* In1 Y3 Zn2 (P4/mmm): r²SCAN principal EFG component Vzz at the Zn site 0.44 ×10²¹ V/m², asymmetry parameter of the electric field gradient at Zn 0.00, absolute value of eQV_zz/h at the zinc nucleus 1.28 MHz, highest ν_NQR(Zn) 0.385 MHz, principal EFG component Vzz at the In site -9.33 ×10²¹ V/m², asymmetry parameter of the electric field gradient at In 0.00
* Fr1 Sb1 Sr1 (P4/nmm): r2SCAN+rVV10 principal EFG component Vzz at the Fr site -1.60 ×10²¹ V/m², asymmetry parameter of the electric field gradient at Fr 0.00, principal EFG component Vzz at the Sr site 3.41 ×10²¹ V/m², asymmetry parameter of the electric field gradient at Sr 0.00, absolute value of eQV_zz/h at the strontium nucleus 25.1 MHz, highest ν_NQR(Sr) 4.19 MHz
* Al1 Ni1 Rh1 Y2 (Imm2): r²SCAN principal EFG component Vzz at the Y site -4.89 ×10²¹ V/m², asymmetry parameter of the electric field gradient at Y 0.97, principal EFG component Vzz at the Ni site 5.39 ×10²¹ V/m², asymmetry parameter of the electric field gradient at Ni 0.68, absolute value of eQV_zz/h at the nickel nucleus 21.1 MHz, highest ν_NQR(Ni) 11.3 MHz
* Ge1 Ru1 Se1 (Pmn2₁): r²SCAN principal EFG component Vzz at the Ge site -23.4 ×10²¹ V/m², asymmetry parameter of the electric field gradient at Ge 0.12, absolute value of eQV_zz/h at the germanium nucleus 111 MHz, highest ν_NQR(Ge) 18.5 MHz, principal EFG component Vzz at the Ru site 14.2 ×10²¹ V/m², asymmetry parameter of the electric field gradient at Ru 0.90